Computed values

[r2SCAN+U] NiRuSbO6 in P-31c, at 600 K: frequency below which heat is carried (50%) = 69 cm-1, frequency below which heat is carried (90%) = 210 cm-1
[r2SCAN+rVV10 and r2SCAN] W3MoS8 in P-6m2: largest shear thickness coupling k2 = 0.0 %, largest clamped film e31f = 0.05 C/m², largest harvesting figure = 0 GPa
[r2SCAN meta-GGA] NZP-type CaHf₄(PO₄)₆: mean phonon frequency (Ca) = 165 cm-1, mean phonon frequency (Hf) = 165 cm-1, mean phonon frequency (P) = 662 cm-1, mean phonon frequency (O) = 509 cm-1
[r2SCAN meta-GGA] LaMg₂ZnP₃ in P6₃/mmc: rms displacement along one axis at 0 K (La) = 0.035 Å, rms displacement along one axis at 0 K (Mg) = 0.059 Å, rms displacement along one axis at 0 K (Zn) = 0.052 Å, rms displacement along one axis at 0 K (P) = 0.051 Å
[r2SCAN meta-GGA] La2SnO5 in Pbam: static permittivity = 21
[r2SCAN meta-GGA] MgTa₂O₆ in Pbcn (remark: without LO-TO splitting): top optical phonon = 912 cm-1
[HSE06 hybrid DFT] Nb₂VO₆ in P4₂/mnm: electronic permittivity = 7.83, refractive index = 2.80, birefringence = 0.384, reflectance below the gap = 0.224, electronic polarisability = 17.2 Å³ per formula unit
[r2SCAN meta-GGA] BaMg2Al2N4 in Cm: rms displacement at 298 K (Al, a) = 0.060 Å, rms displacement at 298 K (Al, b) = 0.060 Å, rms displacement at 298 K (Al, c) = 0.060 Å, rms displacement at 298 K (N, a) = 0.070 Å, rms displacement at 298 K (N, b) = 0.064 Å, rms displacement at 298 K (N, c) = 0.071 Å
[r2SCAN meta-GGA] SrAl₁₂O₁₉ in P6₃mc (remark: signs depend on the cell's orientation): piezoelectric strain coefficient (d15) = -0.3 pC/N, piezoelectric strain coefficient (d31) = -0.7 pC/N, piezoelectric strain coefficient (d33) = 3.9 pC/N
[HSE06 + spin-orbit coupling] Ba(OH)2·3H2O in Pnma, holes (remark: The holes are so heavy that they may hop rather than move in bands, which the calculation assumes): Seebeck coefficient at 300 K (doping 1e+18 per cm³) = 739 μV/K, Seebeck coefficient at 300 K (doping 1e+19 per cm³) = 541 μV/K, Seebeck coefficient at 300 K (doping 1e+20 per cm³) = 344 μV/K, Seebeck coefficient at 300 K (doping 1e+21 per cm³) = 157 μV/K
[r2SCAN meta-GGA] Hg(OH)F in P212121: strongest Raman line = 203 cm-1, strongest Raman line percent of area = 23, strongest Raman line efficiency = 360 ×10⁻⁹ per cm per sr, total Raman efficiency = 1500 ×10⁻⁹ per cm per sr, mean electronic permittivity = 3.43
[r2SCAN and HSE06] Gd₂Ti₂O₇ in Cmc2₁: largest clamped film e31f = 3.32 C/m², largest harvesting figure = 26.4 GPa
[r2SCAN meta-GGA] Ag2CdSiS4 in Pmn21: mean phonon frequency (Ag) = 68 cm-1, mean phonon frequency (Cd) = 92 cm-1, mean phonon frequency (Si) = 382 cm-1, mean phonon frequency (S) = 259 cm-1
[r2SCAN meta-GGA] hexagonal LiBH4 in P63mc (remark: has imaginary modes; without LO-TO splitting): top optical phonon = 2559 cm-1
[r2SCAN + spin-orbit coupling] NbCl₄ in C2/m (remark: The undoped crystal's own electrons and holes change the coefficient by 10 μV/K or more up to 10¹⁹ per cm³ at 900 K, and the second set's often at heavier doping and lower temperature too. Those values, of which some even have their sign reversed, hang on the gap, and on giving electrons and holes the same relaxation time. r2SCAN usually makes a gap too narrow. HSE06 gives these bands a gap of 2.02 eV; The holes are so heavy that they may hop rather than move in bands, which the calculation assumes): undoped Seebeck coefficient with scattering by density of states (900 K) = -720 μV/K
[r2SCAN meta-GGA] Cd₄Be₃Si₃O₁₂S in P4̄3n: highest phonon frequency = 1023 cm-1, mean phonon frequency = 464 cm-1, Debye temperature of the mean phonon frequency = 891 K, widest phonon gap = 98 cm-1, zero point energy = 86.3 meV/atom, isochoric specific heat at 298 K = 0.484 J/(g K)
[r2SCAN + spin-orbit coupling] Ag₂Al₂TeSe₃ in C2, electron transport: Seebeck coefficient at 300 K (doping 1e+18 per cm³) = -263 μV/K, Seebeck coefficient at 300 K (doping 1e+19 per cm³) = -100 μV/K, Seebeck coefficient at 300 K (doping 1e+20 per cm³) = -27 μV/K
[r2SCAN + spin-orbit coupling] Sr₃GeO₅ in P4/ncc, electron transport: Seebeck coefficient at 600 K (doping 1e+18 per cm³) = -469 μV/K, Seebeck coefficient at 600 K (doping 1e+19 per cm³) = -274 μV/K, Seebeck coefficient at 600 K (doping 1e+20 per cm³) = -108 μV/K
[r2SCAN meta-GGA] GeSi₇ in P4̄3m: band gap's slope at 300 K (by thermal expansion) = 0.01 meV/K, band gap's zero point shift (by thermal expansion) = 9 meV, band gap's shift at 300 K (by thermal expansion) = 10 meV
[HSE06 + spin-orbit coupling] Cu3NbSeS3 in R3m, holes: highest power factor over relaxation time (300 K) = 13 ×10¹⁰ W/(m K² s), highest power factor over relaxation time (600 K) = 36 ×10¹⁰ W/(m K² s), highest power factor over relaxation time (900 K) = 54 ×10¹⁰ W/(m K² s)
[r2SCAN meta-GGA] BeCdGe₂P₄ in I4̄, evaluated at temperature T = 300 K: lattice thermal conductivity within one 100 nm grain (a) = 6.7 W/(m K), lattice thermal conductivity within one 100 nm grain (b) = 6.7 W/(m K), lattice thermal conductivity within one 100 nm grain (c) = 4.7 W/(m K)
[r2SCAN+rVV10 and r2SCAN] AgGaTeSe in Cc: electron Frohlich coupling = 0.176, electron polaron binding = 4.3 meV, electron polaron mass = 0.091 m_e, hole Frohlich coupling = 0.323, hole polaron binding = 8.0 meV, mean longitudinal polar phonon = 25 meV
[r2SCAN meta-GGA] GaAlAsP in R3m, evaluated at temperature T = 300 K: cubic forces at classical thermal displacements percent of harmonic = 15, four phonon percent of heat carrying phonons scattering = 8, tunnelling percent of conductivity = 0.00
[HSE06 + spin-orbit coupling] KSb₄F₁₃ in I4/m, hole transport (remark: The holes are so heavy that they may hop rather than move in bands, which the calculation assumes): Seebeck coefficient at 600 K (doping 1e+18 per cm³) = 784 μV/K, Seebeck coefficient at 600 K (doping 1e+19 per cm³) = 586 μV/K, Seebeck coefficient at 600 K (doping 1e+20 per cm³) = 388 μV/K, Seebeck coefficient at 600 K (doping 1e+21 per cm³) = 194 μV/K